With PET-OMAD-S (machine-learned potential), we obtain for HfTlAlBi2 in P-4m2 a lowest ω_opt(Γ) (< 0 if imaginary) of 34.51 cm^-1.
With PET-OMat-S (machine-learned potential), we obtain for Na₂BaNI in P4/mmm a lowest ω_opt(Γ) (< 0 if imaginary) of 47.27 cm^-1.
Calculations on WMoO₄ in P6̄m2 with PET-MAD-S 1.6+D3(BJ) (machine-learned potential) yield a lowest ω_opt(Γ) (< 0 if imaginary) of 23.73 cm^-1.
With PET-OMAD-S (machine-learned potential), we obtain for Li2InGa2As in P3m1 a lowest ω_opt(Γ) (< 0 if imaginary) of 48.72 cm^-1.